Simulation summary

| Crystal | Space group | Case | Functional | Remark | Surface energy per unit area [J m⁻²] |
|---|---|---|---|---|---|
| La4Ag3Cu | P4/mmm | (110) surface, 13.1 Å film | HSE03 | doubtful: it includes the strain energy of another functional's geometry | 0.77 |
| RbTiSe₂(001) surface | C2/c | 8.3 Å thick | r2SCAN+rVV10 | doubtful: it includes the strain energy of another functional's geometry | 0.69 |
| CuAlSSe(010) surface | Cc | 11.5 Å thick | DFT (r2SCAN) | - | 0.55 |
| Zr2Ge | I4/mmm | (100) surface, 5.8 Å film | optPBE-vdW | doubtful: it includes the strain energy of another functional's geometry | 1.83 |
| Sr2CaAg3 | P-3m1 | (10-10) surface, 9.3 Å film | PET-OMAD-S (machine-learned potential) | - | 0.57 |
| ThIrSi₃(100) surface | I4mm | 8.5 Å thick | DFT (PBEsol) | - | 1.51 |
| monoclinic aluminum niobate(001) surface | - | 12.3 Å thick | PET-OMat-S (machine-learned potential) | - | 0.68 |
| Cs₃NaTe₄(100) surface | Immm | 8.6 Å thick | WC | doubtful: it includes the strain energy of another functional's geometry | 0.21 |